Computed values

- SnSi3C2Ge2 in R3m, P substituting for C (next to 4 Si), 12.5% P: PBEsol lattice parameter a 3.676 Å, c 35.86 Å, average distance from the impurity site to the 4 nearest atoms 2.447 Å, volume change per atom 3.788 %
- MgZnSSe in P3m1, #156, (11-20)-oriented surface, 8.0 Å film: HSE06@PBE calculated minimum vertical band gap 3.629 eV